First-principles data

According to PBEsol ΔSCF on r²SCAN+rVV10 geometries, a surface Hf atom (bonded to 5 O, and to F of the adsorbate; 1.7 Å below the adsorbate-free surface's top heavy atom) beside reacted HF (split into F (on Hf) and H (on O)) on clean amorphous HfO2 (coverage 0.84 × 10¹⁴ cm⁻²) (remark: its lab check passed, but had no case like this; one small patch, and a learned potential made the glass; its calibration, in a metal, may not carry over; other products may be lower; less sure for a transition metal in a compound) has a core-level Hf 4f7/2 binding energy (from the vacuum level of the adsorbate-free surface, calibrated to one measured line) of 21.75 eV.